First-principles data

protolysis reaction WCl$_{5}$(g) + (CH$_{3}$)$_{3}$CNH$_{2}$(g) → W((CH$_{3}$)$_{3}$CNH)Cl$_{4}$(g) + HCl(g) by r2SCAN-D4//ωB97X-D3(BJ) (remark: the same calculation in ωB97M-V missed its lab check on transition metals' reaction enthalpies; strong spin-orbit coupling is left out) => ΔH$_{rxn}$ at 298 K -26.1 kJ mol⁻¹
homogeneous gas reaction WOCl$_{4}$ + SiH$_{3}$ → WOCl$_{3}$ + SiH$_{3}$Cl (abstraction route) by PW6B95-D3(BJ)//ωB97X-D3(BJ) (remark: the same calculation in ωB97M-V missed its lab check on transition metals' reaction enthalpies; strong spin-orbit coupling is left out) => ΔH$_{rxn}$ at 298 K -168.5 kJ mol⁻¹